* trigonal HfTa2NbN4 [#156]: GGA-PBEsol computed E_gap 0.00 eV
* tetragonal Sc4LiAg3Se8 [#82]: PET-OMat-S (machine-learned potential) G_Hill 27.79 GPa, modulus of elasticity (Hill average) 71.54 GPa, frequency of the highest optical mode at Γ in the computed cell 349.7 cm-1, ΔH_mix relative to ScAgSe2 (P-421m) and ScLiSe2 (P-421m) -0.372 meV per atom, Hill-averaged Poisson ratio 0.287, polycrystalline longitudinal sound velocity 4.144 km s⁻¹
* orthorhombic WMoRuRh [#47], Mo_Rh× center, 32-atom cell, from the pure elements: r²SCAN defect formation energy 1.64 eV
* monoclinic Cs2Cd2OSe2 [#12]: GGA-PBEsol lowest ω_opt(Γ) (< 0 if imaginary) 48.00 cm-1
* La4Sc, (110) slab, about 8 Å thick ({100} on the underlying cubic axes), with Gd for the outermost La: HISS computed E_gap 0.00 eV
* Pt2GeSi [Pmc21], neutral Si vacancy (site 1 of 2), 32-atom cell: HSE electronic density of states near the Fermi level (within about 0.4 eV) 0.199 states/eV per atom
* D019 WIr3 [P63/mmc], (10-10) surface, 19.0 Å film: TM computed E_gap 0.00 eV
* trigonal SnPb2P2Se6 [#143]: PET-OMAD-S (machine-learned potential) mean atomic volume 27.3 Å³/atom
* tetragonal ScPdAg (110) surface [#107], 9.7 Å film: vdW-DF-cx vacuum work function 4.00 eV
* OsOCl2 [Immm]: r2SCAN+D3(BJ) electronic density of states near the Fermi level (within about 0.2 eV) 0.217 states/eV per atom, average electron speed at the Fermi level 8.231 10⁵ m/s
* cubic Co8Fe4Si3Ge [#221]: OFR2 (remark: doubtful: it includes the strain energy of another functional's geometry) ΔH_mix relative to Co2FeSi (Fm-3m) and Co2FeGe (Fm-3m) 1.797 meV per atom
* tetragonal FePt4Pd (110) surface [#123], 3.9 Å film: HSE (remark: doubtful: it includes the strain energy of another functional's geometry) specific surface energy 2.02 J m-2
* rhombohedral MgSc2Hf [#166]: HSE12 electronic density of states near the Fermi level (within about 0.2 eV) 0.726 states/eV per atom, average electron speed at the Fermi level 2.918 10⁵ m/s
* monoclinic BaCuBiSe3 (010) surface [#11], 6.2 Å film: N12 (remark: doubtful: it includes the strain energy of another functional's geometry) specific surface energy 0.42 J m-2
* RbICl [P-1]: HSE ΔHf -1.43 eV/atom
* CuSnBiTe3 [P21/m]: vdW-DF2 computed E_gap 0.00 eV